First-principles data

Within r2SCAN meta-GGA, the (Li_{Zn} + V_{O}) complex in zincite (zinc oxide) (charge -1) (remark: the vacancy's electrons may be shared out unevenly) is found to have a Bader charge of Zn (mean over 3 atoms 2.3 Å from the defect's centre) of 0.87 e, a Bader charge of O (mean over 3 atoms 2.4 Å from the defect's centre) of -1.31 e, a Bader charge of O (one atom 3.0 Å from the defect's centre) of -1.27 e, a Bader charge of Zn (one atom 3.3 Å from the defect's centre) of 1.26 e, a Bader charge of O (mean over 4 atoms 3.3 Å from the defect's centre) of -1.27 e and a Bader charge of Zn (mean over 2 atoms 3.7 Å from the defect's centre) of 1.27 e.
A surface Zn atom (bonded to 3 O, and to O of the adsorbate; 1.0 Å below the adsorbate-free surface's top heavy atom) beside reacted CO2 (turned into CHO3 (with OH from the slab, on In and Zn)) on amorphous InGaZnO₄ with 6.9 OH groups/nm² (coverage 0.86 per nm²) was studied in r2SCAN on r2SCAN+rVV10 geometries (remark: one small patch, and a learned potential made the glass; the surface is metastable, as it has a lower form; other products may be lower), where its Bader charge of Zn (ground state) equals 1.32 e and its Bader charge of Zn (with the core hole, counting its charge) equals 1.92 e.